DFT results

Within r2SCAN+rVV10, α-PbO2-type TiO2 with 1 Sc for Ti and 1 Cl for O in 16 formula units (lowest arrangement found, stress-free) (remark: this method missed its lab check; the rutile cell can't hold a distortion that may lower it; these methods wrongly put other TiO2 phases below rutile; the α-PbO2-type cell's phonons weren't tested) is found to have an energy difference ΔE relative to the rutile structure of -4.2 meV per formula unit.